orthorhombic Cd1 Pb1 Sn2 Te4 in Pmmm
functional: DFT-PBEsol
elastic Debye temperature: 193.6 K

hexagonal Rb1 Sb1 Zn1 in P-6m2
functional: DFT-PBEsol
elastic Debye temperature: 204.2 K

orthorhombic Ag2 Rb2 Se4 Ti1 in C222
functional: BEEF-vdW
elastic Debye temperature: 158.8 K

monoclinic Ba2 Cl2 Hg1 O2 in C2/m
functional: DFT-PBEsol
elastic Debye temperature: 183.2 K

rhombohedral La2 Sb1 Se1 in R-3m
functional: DFT-PBEsol
elastic Debye temperature: 245.7 K

FeAsS in P21/c, at 4.5 GPa
functional: DFT-r2SCAN
elastic Debye temperature: 630.8 K

HfTi4Mn in C2/m
functional: DFT-PBEsol
elastic Debye temperature: 383.4 K

Y2SnS in R-3m
functional: HSEsol
elastic Debye temperature: 205.9 K

monoclinic Cu1 Ta2 W2 in C2/m
functional: DFT-PBEsol
elastic Debye temperature: 284.1 K

rhombohedral Hf1 O3 Sn1 in R3m
functional: PET-OMAD-S+D3(BJ) (machine-learned potential)
elastic Debye temperature: 360.0 K

tetragonal Nb1 Ni1 Ta1 Zn1 in P4mm
functional: DFT-PBEsol
elastic Debye temperature: 269.2 K

Zr2TiZn in P4/mmm
functional: DFT-PBEsol
elastic Debye temperature: 310.1 K

rhombohedral Re1 V1 Zr2 in R-3m
functional: SevenNet-l3i5 (machine-learned potential)
elastic Debye temperature: 129.2 K

cubic Ge1 Ru1 Sn1 in F-43m
functional: DFT-PBEsol
elastic Debye temperature: 153.4 K

orthorhombic Ge4 Pb3 Si1 in Amm2
functional: DFT-PBEsol
elastic Debye temperature: 187.1 K

trigonal Ir1 Te2 Tl1 in P-3m1
functional: DFT-PBEsol
elastic Debye temperature: 170.3 K

tetragonal Au1 Ba2 Na1 O4 in P4/mmm
functional: CAM-B3LYP
elastic Debye temperature: 336.0 K

monoclinic Al1 Na1 O8 Se2 in C2/m
functional: DFT-PBEsol
elastic Debye temperature: 403.5 K

La2Au4ZnGaIn2 in C222
functional: DFT-r2SCAN
elastic Debye temperature: 145.1 K

monoclinic Hg1 Mg1 Se1 Te1 in Cm
functional: DFT-PBEsol
elastic Debye temperature: 154.0 K

YAgSe2 in C2/m
functional: PET-OMAD-S (machine-learned potential)
elastic Debye temperature: 205.0 K

tetragonal Ag1 Cd2 Ga1 Se4 in I-42m
functional: DFT-PBEsol
elastic Debye temperature: 194.8 K

tetragonal Ga1 Ni1 Sc2 in P4/mmm
functional: DFT-HSE06
elastic Debye temperature: 383.3 K

monoclinic Pb1 Si1 Sn1 Sr2 in Pm
functional: DFT-HSE06
elastic Debye temperature: 168.2 K

monoclinic Ga3 S1 Se1 in P2/m
functional: DFT-PBEsol
elastic Debye temperature: 304.6 K

Y6In3PN2 in C2/m
functional: DFT-PBEsol
elastic Debye temperature: 317.5 K

tetragonal Ag1 Ga2 Sc1 in P4/mmm
functional: DFT-HSE06
elastic Debye temperature: 330.9 K

orthorhombic Cu1 Ir2 Mg3 in Cmmm
functional: DFT-HSE06
elastic Debye temperature: 352.4 K

monoclinic Bi1 La1 Na2 S4 in P2/m
functional: PET-OMat-S (machine-learned potential)
elastic Debye temperature: 262.5 K

rhombohedral Br6 Cd1 Pb1 in R-3
functional: DFT-HSE06
elastic Debye temperature: 139.5 K

Mg2CdP2 in P3m1
functional: DFT-PBEsol
elastic Debye temperature: 336.5 K

rhombohedral As1 Cd2 O6 Y1 in R3
functional: DFT-PBEsol
elastic Debye temperature: 474.5 K